Computed values

tetragonal Nb5Te4 [I4/m] (DFT-r2SCAN optimised crystal structure) was studied in PBEsol + Boltzmann transport with a constant mean free path (remark: not checked against measurements), where its transverse orbital magnetoresistance Δρ/ρ (averaged over three axes, with field times mean free path at 100 T nm) equals 2.2 %, its transverse orbital magnetoresistance Δρ/ρ (averaged over three axes, with field times mean free path at 1000 T nm) equals 62 %, its longitudinal orbital magnetoresistance Δρ/ρ (averaged over three axes, with field times mean free path at 100 T nm) equals 1.1 % and its longitudinal orbital magnetoresistance Δρ/ρ (averaged over three axes, with field times mean free path at 1000 T nm) equals 25 %. Within r²SCAN + SOC + Boltzmann transport with a constant mean free path, tetragonal Nb3Ru5B2 [P4/mbm] (DFT-r2SCAN optimised crystal structure) (remark: not checked against measurements) is found to have a transverse orbital magnetoresistance Δρ/ρ (averaged over three axes, with field times mean free path at 100 T nm) of 2.0 %, a transverse orbital magnetoresistance Δρ/ρ (averaged over three axes, with field times mean free path at 1000 T nm) of 41 %, a longitudinal orbital magnetoresistance Δρ/ρ (averaged over three axes, with field times mean free path at 100 T nm) of 0.25 % and a longitudinal orbital magnetoresistance Δρ/ρ (averaged over three axes, with field times mean free path at 1000 T nm) of 5.2 %. half-Heusler MgNiSb [F-43m] (r2SCAN structure) was studied in LAK + Boltzmann transport with a constant mean free path (remark: not checked against measurements), where its transverse orbital magnetoresistance Δρ/ρ (averaged over three axes, with field times mean free path at 100 T nm) equals 0.60 %, its transverse orbital magnetoresistance Δρ/ρ (averaged over three axes, with field times mean free path at 1000 T nm) equals 18 %, its longitudinal orbital magnetoresistance Δρ/ρ (averaged over three axes, with field times mean free path at 100 T nm) equals 0.62 % and its longitudinal orbital magnetoresistance Δρ/ρ (averaged over three axes, with field times mean free path at 1000 T nm) equals 16 %. ThCr2Si2-type SrPd2Sb2 [I4/mmm] (DFT-r2SCAN optimised crystal structure) was studied in r²SCAN + SOC + Boltzmann transport with a constant mean free path (remark: not checked against measurements), where its transverse orbital magnetoresistance Δρ/ρ (averaged over three axes, with field times mean free path at 100 T nm) equals 0.66 %, its transverse orbital magnetoresistance Δρ/ρ (averaged over three axes, with field times mean free path at 1000 T nm) equals 23 %, its longitudinal orbital magnetoresistance Δρ/ρ (averaged over three axes, with field times mean free path at 100 T nm) equals 0.20 % and its longitudinal orbital magnetoresistance Δρ/ρ (averaged over three axes, with field times mean free path at 1000 T nm) equals 8.0 %. Within LAK + Boltzmann transport with a constant mean free path, tetragonal ZrTi2Ga4 [I4/mmm] (DFT-r2SCAN optimised crystal structure) (remark: not checked against measurements) is found to have a transverse orbital magnetoresistance Δρ/ρ (averaged over three axes, with field times mean free path at 100 T nm) of 0.85 %, a transverse orbital magnetoresistance Δρ/ρ (averaged over three axes, with field times mean free path at 1000 T nm) of 32 %, a longitudinal orbital magnetoresistance Δρ/ρ (averaged over three axes, with field times mean free path at 100 T nm) of 0.31 % and a longitudinal orbital magnetoresistance Δρ/ρ (averaged over three axes, with field times mean free path at 1000 T nm) of 9.3 %. tetragonal Nb5Pd4As4 [I4/m] (DFT-r2SCAN optimised crystal structure) was studied in r²SCAN + SOC + Boltzmann transport with a constant mean free path (remark: not checked against measurements), where its transverse orbital magnetoresistance Δρ/ρ (averaged over three axes, with field times mean free path at 100 T nm) equals 2.1 %, its transverse orbital magnetoresistance Δρ/ρ (averaged over three axes, with field times mean free path at 1000 T nm) equals 63 %, its longitudinal orbital magnetoresistance Δρ/ρ (averaged over three axes, with field times mean free path at 100 T nm) equals 0.83 % and its longitudinal orbital magnetoresistance Δρ/ρ (averaged over three axes, with field times mean free path at 1000 T nm) equals 19 %. Within r²SCAN + Boltzmann transport with a constant mean free path, orthorhombic ScPdSi [Pnma] (r2SCAN cell and atomic positions, with c > a > b) (remark: not checked against measurements) is found to have a transverse orbital magnetoresistance Δρ/ρ (averaged over three axes, with field times mean free path at 100 T nm) of 1.6 %, a transverse orbital magnetoresistance Δρ/ρ (averaged over three axes, with field times mean free path at 1000 T nm) of 48 %, a longitudinal orbital magnetoresistance Δρ/ρ (averaged over three axes, with field times mean free path at 100 T nm) of 0.85 % and a longitudinal orbital magnetoresistance Δρ/ρ (averaged over three axes, with field times mean free path at 1000 T nm) of 22 %. Within LAK + Boltzmann transport with a constant mean free path, tetragonal YCu4Al8 [I4/mmm] (DFT-r2SCAN optimised crystal structure) (remark: not checked against measurements) is found to have a transverse orbital magnetoresistance Δρ/ρ (averaged over three axes, with field times mean free path at 100 T nm) of 3.3 %, a transverse orbital magnetoresistance Δρ/ρ (averaged over three axes, with field times mean free path at 1000 T nm) of 82 %, a longitudinal orbital magnetoresistance Δρ/ρ (averaged over three axes, with field times mean free path at 100 T nm) of 1.5 % and a longitudinal orbital magnetoresistance Δρ/ρ (averaged over three axes, with field times mean free path at 1000 T nm) of 22 %. Within HSE06 + Boltzmann transport with a constant mean free path, Mo2N [I41/amd] (r2SCAN structure) (remark: not checked against measurements; the lattice has imaginary phonons at 295 K in one or more functionals) is found to have a transverse orbital magnetoresistance Δρ/ρ (averaged over three axes, with field times mean free path at 100 T nm) of 1.4 %, a transverse orbital magnetoresistance Δρ/ρ (averaged over three axes, with field times mean free path at 1000 T nm) of 44 %, a longitudinal orbital magnetoresistance Δρ/ρ (averaged over three axes, with field times mean free path at 100 T nm) of 0.71 % and a longitudinal orbital magnetoresistance Δρ/ρ (averaged over three axes, with field times mean free path at 1000 T nm) of 20 %. Within PBEsol + Boltzmann transport with a constant mean free path, hexagonal Hf3Cu4Si2 [P-62m] (DFT-r2SCAN optimised crystal structure) (remark: not checked against measurements) is found to have a transverse orbital magnetoresistance Δρ/ρ (averaged over three axes, with field times mean free path at 100 T nm) of 2.4 %, a transverse orbital magnetoresistance Δρ/ρ (averaged over three axes, with field times mean free path at 1000 T nm) of 62 %, a longitudinal orbital magnetoresistance Δρ/ρ (averaged over three axes, with field times mean free path at 100 T nm) of 0.87 % and a longitudinal orbital magnetoresistance Δρ/ρ (averaged over three axes, with field times mean free path at 1000 T nm) of 14 %. Within LAK + Boltzmann transport with a constant mean free path, AuCu3-type YPt3 (DFT-r2SCAN optimised crystal structure) (remark: not checked against measurements) is found to have a transverse orbital magnetoresistance Δρ/ρ (averaged over three axes, with field times mean free path at 100 T nm) of 0.92 %, a transverse orbital magnetoresistance Δρ/ρ (averaged over three axes, with field times mean free path at 1000 T nm) of 26 %, a longitudinal orbital magnetoresistance Δρ/ρ (averaged over three axes, with field times mean free path at 100 T nm) of 0.55 % and a longitudinal orbital magnetoresistance Δρ/ρ (averaged over three axes, with field times mean free path at 1000 T nm) of 24 %. Within LAK + Boltzmann transport with a constant mean free path, tetragonal La2RhIn8 [P4/mmm] (DFT-r2SCAN optimised crystal structure) (remark: not checked against measurements) is found to have a transverse orbital magnetoresistance Δρ/ρ (averaged over three axes, with field times mean free path at 100 T nm) of 3.0 %, a transverse orbital magnetoresistance Δρ/ρ (averaged over three axes, with field times mean free path at 1000 T nm) of 63 %, a longitudinal orbital magnetoresistance Δρ/ρ (averaged over three axes, with field times mean free path at 100 T nm) of 1.5 % and a longitudinal orbital magnetoresistance Δρ/ρ (averaged over three axes, with field times mean free path at 1000 T nm) of 21 %. tetragonal LaRh2P2 [P4/nmm] (DFT-r2SCAN optimised crystal structure) was studied in r²SCAN + Boltzmann transport with a constant mean free path (remark: not checked against measurements), where its transverse orbital magnetoresistance Δρ/ρ (averaged over three axes, with field times mean free path at 100 T nm) equals 1.5 %, its transverse orbital magnetoresistance Δρ/ρ (averaged over three axes, with field times mean free path at 1000 T nm) equals 41 %, its longitudinal orbital magnetoresistance Δρ/ρ (averaged over three axes, with field times mean free path at 100 T nm) equals 0.86 % and its longitudinal orbital magnetoresistance Δρ/ρ (averaged over three axes, with field times mean free path at 1000 T nm) equals 14 %. C14 SrMg2 [P63/mmc] (r2SCAN structure) was studied in PBEsol + Boltzmann transport with a constant mean free path (remark: not checked against measurements), where its transverse orbital magnetoresistance Δρ/ρ (averaged over three axes, with field times mean free path at 100 T nm) equals 5.9 %, its transverse orbital magnetoresistance Δρ/ρ (averaged over three axes, with field times mean free path at 1000 T nm) equals 110 %, its longitudinal orbital magnetoresistance Δρ/ρ (averaged over three axes, with field times mean free path at 100 T nm) equals 2.3 % and its longitudinal orbital magnetoresistance Δρ/ρ (averaged over three axes, with field times mean free path at 1000 T nm) equals 27 %. ReGa3 [P42/mnm] (r2SCAN structure) was studied in r²SCAN + Boltzmann transport with a constant mean free path (remark: not checked against measurements), where its transverse orbital magnetoresistance Δρ/ρ (averaged over three axes, with field times mean free path at 100 T nm) equals 2.1 %, its transverse orbital magnetoresistance Δρ/ρ (averaged over three axes, with field times mean free path at 1000 T nm) equals 52 %, its longitudinal orbital magnetoresistance Δρ/ρ (averaged over three axes, with field times mean free path at 100 T nm) equals 1.0 % and its longitudinal orbital magnetoresistance Δρ/ρ (averaged over three axes, with field times mean free path at 1000 T nm) equals 22 %. tetragonal Ti2Cu [I4/mmm] (DFT-r2SCAN optimised crystal structure) was studied in r²SCAN + Boltzmann transport with a constant mean free path (remark: not checked against measurements), where its transverse orbital magnetoresistance Δρ/ρ (averaged over three axes, with field times mean free path at 100 T nm) equals 0.70 %, its transverse orbital magnetoresistance Δρ/ρ (averaged over three axes, with field times mean free path at 1000 T nm) equals 27 %, its longitudinal orbital magnetoresistance Δρ/ρ (averaged over three axes, with field times mean free path at 100 T nm) equals 0.48 % and its longitudinal orbital magnetoresistance Δρ/ρ (averaged over three axes, with field times mean free path at 1000 T nm) equals 15 %. orthorhombic SrPdIn [Pnma] (r2SCAN cell and atomic positions, with c > a > b) was studied in PBEsol + Boltzmann transport with a constant mean free path (remark: not checked against measurements), where its transverse orbital magnetoresistance Δρ/ρ (averaged over three axes, with field times mean free path at 100 T nm) equals 3.2 %, its transverse orbital magnetoresistance Δρ/ρ (averaged over three axes, with field times mean free path at 1000 T nm) equals 77 %, its longitudinal orbital magnetoresistance Δρ/ρ (averaged over three axes, with field times mean free path at 100 T nm) equals 1.7 % and its longitudinal orbital magnetoresistance Δρ/ρ (averaged over three axes, with field times mean free path at 1000 T nm) equals 28 %. HfAu3 [Pmmn] (r2SCAN structure, axes a < c < b) was studied in r²SCAN + SOC + Boltzmann transport with a constant mean free path (remark: not checked against measurements), where its transverse orbital magnetoresistance Δρ/ρ (averaged over three axes, with field times mean free path at 100 T nm) equals 1.9 %, its transverse orbital magnetoresistance Δρ/ρ (averaged over three axes, with field times mean free path at 1000 T nm) equals 41 %, its longitudinal orbital magnetoresistance Δρ/ρ (averaged over three axes, with field times mean free path at 100 T nm) equals 0.73 % and its longitudinal orbital magnetoresistance Δρ/ρ (averaged over three axes, with field times mean free path at 1000 T nm) equals 12 %. Ta5Sb4 [I4/m] (r2SCAN structure) was studied in HSE06 + Boltzmann transport with a constant mean free path (remark: not checked against measurements), where its transverse orbital magnetoresistance Δρ/ρ (averaged over three axes, with field times mean free path at 100 T nm) equals 3.1 %, its transverse orbital magnetoresistance Δρ/ρ (averaged over three axes, with field times mean free path at 1000 T nm) equals 84 %, its longitudinal orbital magnetoresistance Δρ/ρ (averaged over three axes, with field times mean free path at 100 T nm) equals 2.3 % and its longitudinal orbital magnetoresistance Δρ/ρ (averaged over three axes, with field times mean free path at 1000 T nm) equals 53 %. Within HSE06 + Boltzmann transport with a constant mean free path, SrZn2 [Imma] (r2SCAN structure, axes a < c < b) (remark: not checked against measurements) is found to have a transverse orbital magnetoresistance Δρ/ρ (averaged over three axes, with field times mean free path at 100 T nm) of 3.0 %, a transverse orbital magnetoresistance Δρ/ρ (averaged over three axes, with field times mean free path at 1000 T nm) of 69 %, a longitudinal orbital magnetoresistance Δρ/ρ (averaged over three axes, with field times mean free path at 100 T nm) of 1.8 % and a longitudinal orbital magnetoresistance Δρ/ρ (averaged over three axes, with field times mean free path at 1000 T nm) of 24 %. orthorhombic ZrAu3 [Pmmn] (r2SCAN-optimized geometry with lattice parameters a < c < b) was studied in r²SCAN + SOC + Boltzmann transport with a constant mean free path (remark: not checked against measurements), where its transverse orbital magnetoresistance Δρ/ρ (averaged over three axes, with field times mean free path at 100 T nm) equals 1.9 %, its transverse orbital magnetoresistance Δρ/ρ (averaged over three axes, with field times mean free path at 1000 T nm) equals 46 %, its longitudinal orbital magnetoresistance Δρ/ρ (averaged over three axes, with field times mean free path at 100 T nm) equals 0.79 % and its longitudinal orbital magnetoresistance Δρ/ρ (averaged over three axes, with field times mean free path at 1000 T nm) equals 14 %. C14 HfAl2 [P63/mmc] (DFT-r2SCAN optimised crystal structure) was studied in HSE06 + Boltzmann transport with a constant mean free path (remark: not checked against measurements), where its transverse orbital magnetoresistance Δρ/ρ (averaged over three axes, with field times mean free path at 100 T nm) equals 7.1 %, its transverse orbital magnetoresistance Δρ/ρ (averaged over three axes, with field times mean free path at 1000 T nm) equals 160 %, its longitudinal orbital magnetoresistance Δρ/ρ (averaged over three axes, with field times mean free path at 100 T nm) equals 3.6 % and its longitudinal orbital magnetoresistance Δρ/ρ (averaged over three axes, with field times mean free path at 1000 T nm) equals 36 %. Within PBEsol + Boltzmann transport with a constant mean free path, tetragonal La2Cu2In [P4/mbm] (DFT-r2SCAN optimised crystal structure) (remark: not checked against measurements) is found to have a transverse orbital magnetoresistance Δρ/ρ (averaged over three axes, with field times mean free path at 100 T nm) of 3.1 %, a transverse orbital magnetoresistance Δρ/ρ (averaged over three axes, with field times mean free path at 1000 T nm) of 57 %, a longitudinal orbital magnetoresistance Δρ/ρ (averaged over three axes, with field times mean free path at 100 T nm) of 1.4 % and a longitudinal orbital magnetoresistance Δρ/ρ (averaged over three axes, with field times mean free path at 1000 T nm) of 27 %. Lu3Ni7B2 [P63/mmc] (r2SCAN structure) was studied in LAK + Boltzmann transport with a constant mean free path (remark: not checked against measurements), where its transverse orbital magnetoresistance Δρ/ρ (averaged over three axes, with field times mean free path at 100 T nm) equals 2.3 %, its transverse orbital magnetoresistance Δρ/ρ (averaged over three axes, with field times mean free path at 1000 T nm) equals 50 %, its longitudinal orbital magnetoresistance Δρ/ρ (averaged over three axes, with field times mean free path at 100 T nm) equals 1.0 % and its longitudinal orbital magnetoresistance Δρ/ρ (averaged over three axes, with field times mean free path at 1000 T nm) equals 18 %. Within PBEsol + Boltzmann transport with a constant mean free path, orthorhombic Ba7Al4Ge9 [Fmm2] (r2SCAN-relaxed structure, c < a < b) (remark: not checked against measurements) is found to have a transverse orbital magnetoresistance Δρ/ρ (averaged over three axes, with field times mean free path at 100 T nm) of 3.5 %, a transverse orbital magnetoresistance Δρ/ρ (averaged over three axes, with field times mean free path at 1000 T nm) of 110 %, a longitudinal orbital magnetoresistance Δρ/ρ (averaged over three axes, with field times mean free path at 100 T nm) of 1.2 % and a longitudinal orbital magnetoresistance Δρ/ρ (averaged over three axes, with field times mean free path at 1000 T nm) of 18 %. hexagonal YMgGa [P-62m] (DFT-r2SCAN optimised crystal structure) was studied in HSE06 + Boltzmann transport with a constant mean free path (remark: not checked against measurements), where its transverse orbital magnetoresistance Δρ/ρ (averaged over three axes, with field times mean free path at 100 T nm) equals 2.1 %, its transverse orbital magnetoresistance Δρ/ρ (averaged over three axes, with field times mean free path at 1000 T nm) equals 110 %, its longitudinal orbital magnetoresistance Δρ/ρ (averaged over three axes, with field times mean free path at 100 T nm) equals 0.63 % and its longitudinal orbital magnetoresistance Δρ/ρ (averaged over three axes, with field times mean free path at 1000 T nm) equals 13 %. Within r²SCAN + Boltzmann transport with a constant mean free path, orthorhombic Y3Zn11 [Immm] (r²SCAN geometry, a < b < c setting) (remark: not checked against measurements) is found to have a transverse orbital magnetoresistance Δρ/ρ (averaged over three axes, with field times mean free path at 100 T nm) of 3.6 %, a transverse orbital magnetoresistance Δρ/ρ (averaged over three axes, with field times mean free path at 1000 T nm) of 82 %, a longitudinal orbital magnetoresistance Δρ/ρ (averaged over three axes, with field times mean free path at 100 T nm) of 1.6 % and a longitudinal orbital magnetoresistance Δρ/ρ (averaged over three axes, with field times mean free path at 1000 T nm) of 27 %. hexagonal Zr5Al3C [P63/mcm] (DFT-r2SCAN optimised crystal structure) was studied in r²SCAN + SOC + Boltzmann transport with a constant mean free path (remark: not checked against measurements), where its transverse orbital magnetoresistance Δρ/ρ (averaged over three axes, with field times mean free path at 100 T nm) equals 3.0 %, its transverse orbital magnetoresistance Δρ/ρ (averaged over three axes, with field times mean free path at 1000 T nm) equals 67 %, its longitudinal orbital magnetoresistance Δρ/ρ (averaged over three axes, with field times mean free path at 100 T nm) equals 1.8 % and its longitudinal orbital magnetoresistance Δρ/ρ (averaged over three axes, with field times mean free path at 1000 T nm) equals 33 %. Within PBEsol + Boltzmann transport with a constant mean free path, B2 CaPd (DFT-r2SCAN optimised crystal structure) (remark: not checked against measurements) is found to have a transverse orbital magnetoresistance Δρ/ρ (averaged over three axes, with field times mean free path at 100 T nm) of 1.1 %, a transverse orbital magnetoresistance Δρ/ρ (averaged over three axes, with field times mean free path at 1000 T nm) of 39 %, a longitudinal orbital magnetoresistance Δρ/ρ (averaged over three axes, with field times mean free path at 100 T nm) of 0.048 % and a longitudinal orbital magnetoresistance Δρ/ρ (averaged over three axes, with field times mean free path at 1000 T nm) of 0.59 %. CsCl-type LaIn (DFT-r2SCAN optimised crystal structure) was studied in HSE06 + Boltzmann transport with a constant mean free path (remark: not checked against measurements; the lattice has imaginary phonons at 295 K in one or more functionals), where its transverse orbital magnetoresistance Δρ/ρ (averaged over three axes, with field times mean free path at 100 T nm) equals 0.48 %, its transverse orbital magnetoresistance Δρ/ρ (averaged over three axes, with field times mean free path at 1000 T nm) equals 28 %, its longitudinal orbital magnetoresistance Δρ/ρ (averaged over three axes, with field times mean free path at 100 T nm) equals 0.11 % and its longitudinal orbital magnetoresistance Δρ/ρ (averaged over three axes, with field times mean free path at 1000 T nm) equals 3.1 %. La11Ni4In9 [Cmmm] (r2SCAN structure, axes c < a < b) was studied in r²SCAN + Boltzmann transport with a constant mean free path (remark: not checked against measurements), where its transverse orbital magnetoresistance Δρ/ρ (averaged over three axes, with field times mean free path at 100 T nm) equals 5.3 %, its transverse orbital magnetoresistance Δρ/ρ (averaged over three axes, with field times mean free path at 1000 T nm) equals 110 %, its longitudinal orbital magnetoresistance Δρ/ρ (averaged over three axes, with field times mean free path at 100 T nm) equals 2.3 % and its longitudinal orbital magnetoresistance Δρ/ρ (averaged over three axes, with field times mean free path at 1000 T nm) equals 24 %. tetragonal MgGa [I41/a] (DFT-r2SCAN optimised crystal structure) was studied in LAK + Boltzmann transport with a constant mean free path (remark: not checked against measurements), where its transverse orbital magnetoresistance Δρ/ρ (averaged over three axes, with field times mean free path at 100 T nm) equals 3.5 %, its transverse orbital magnetoresistance Δρ/ρ (averaged over three axes, with field times mean free path at 1000 T nm) equals 64 %, its longitudinal orbital magnetoresistance Δρ/ρ (averaged over three axes, with field times mean free path at 100 T nm) equals 2.1 % and its longitudinal orbital magnetoresistance Δρ/ρ (averaged over three axes, with field times mean free path at 1000 T nm) equals 29 %.